Calculated properties

zinc germanium nitride in I-42d was studied in r2SCAN, where its density equals 6.04 g/cm³ and its energy above competing phases equals 6 meV/atom.
Within r2SCAN, TlTi6O4N4 in P-1 is found to have a net moment of 0.00 μB/atom.
a (101)-oriented ReGeSb surface in P4/nmm was studied in PBEsol, where its work function equals 4.63 eV.
Ti7WC8 in P4332 was studied in r2SCAN, where its shear modulus equals 211 GPa and its Young's modulus equals 506 GPa.
Within r2SCAN, a (001)-oriented Sc4Se4S surface in I4/m is found to have an adsorption energy of whole H2 in r2SCAN of -0.16 eV.
Within r2SCAN, CsSr2LaMg8Al8N16 in I4/m is found to have a net moment of 0.00 μB/atom.
NiAs-type barium monoxide in P63/mmc was studied in r2SCAN, where its hole self-trapping energy equals 0.20 eV and its depth of the self-trapped hole's level equals 1.10 eV.
TiZn2Al in P4/mmm was studied in r2SCAN, where its density equals 5.78 g/cm³, its energy above competing phases equals -13 meV/atom, its cohesive energy equals 3.16 eV/atom and its states at Fermi level equals 0.35 per eV per atom.
Within HSE06, LaNiN3 in C2/m is found to have a theoretical band gap of 1.10 eV.
K18Ni10Sn11O40 in P1 was studied in r2SCAN+U, where its energy above competing phases equals 28 meV/atom.
Within r2SCAN, the (0001) surface of Ti2O2N in R-3m is found to have a surface energy of 0.04 J/m2.
Bi2Ge3Se6 in Cm was studied in r2SCAN+D4, where its net moment equals 0.00 μB/atom.